Calculated properties

r2SCAN molecular dynamics run on p(2×2)-reconstructed Si(100) slab (initially adsorbate-free, tilted dimers) with HF added at an areal density of 1.7 nm⁻², recoil ejection of H from the surface, H atom 0.07 Å below the topmost atom, with 1 H-Si bond to the surface, 3.681 eV recoil along the outward surface normal, 1.18 nm² cell, 0 K, single trajectory finished: maximum restoring force on the H atom = 2.94 eV/Å, height gained by the hydrogen atom at the force maximum = 0.53 angstrom, ejection angle from the surface normal as the H clears the surface = 27 degrees, lateral kinetic energy of the H atom as it clears the surface = 0.05 eV, kinetic energy of the substrate when H clears the surface = 0.03 eV, maximum slab-atom displacement d_max as the H clears the surface = 0.07 angstrom
r2SCAN molecular dynamics run on β-Si₃N₄(0001) surface with 6.0 NH₂/nm² and 6.0 NH/nm², recoil ejection of H from the surface, outermost H atom with 1 H-N bond to the surface, 5.363 eV recoil along the outward surface normal, 1.50 nm² cell, 0 K, single trajectory finished: maximum restoring force on the H atom = 5.42 eV/Å, height gained by the hydrogen atom at the force maximum = 0.44 angstrom, ejection angle from the surface normal as the H clears the surface = 33 degrees, lateral kinetic energy of the H atom as it clears the surface = 0.10 eV, kinetic energy of the substrate when H clears the surface = 0.16 eV, maximum slab-atom displacement d_max as the H clears the surface = 0.61 angstrom
r2SCAN molecular dynamics run on (110) surface of tungsten, initially bare, with 4.7 hydrogen atoms added per square nanometer, recoil ejection of H from the surface, 0.85 nm² slab at 0 K, outermost H with 3 bonds to substrate W, launched at 3.329 eV along the outward normal, single run finished: maximum restoring force on the H atom = 2.07 eV/Å, height gained by the hydrogen atom at the force maximum = 0.98 angstrom, ejection angle from the surface normal as the H clears the surface = 33 degrees, lateral kinetic energy of the H atom as it clears the surface = 0.07 eV, kinetic energy of the substrate when H clears the surface = 0.01 eV, maximum slab-atom displacement d_max as the H clears the surface = 0.04 angstrom